compound	case	theory	remark	precursor-state adsorption energy before reaction (negative = bound) [eV]	overall reaction energy at the best site found, separated reactants to separated products [eV]
α-cristobalite SiO₂(101) with 4.9 single Si-OH groups per nm²	reaction O-H* + V(NEtMe)4 → O-V(NEtMe)3* + HNEtMe (first ligand exchange), 1.63 nm² slab cell	ωB97M-V//r²SCAN+rVV10	not checked against measurements	-1.04	-1.47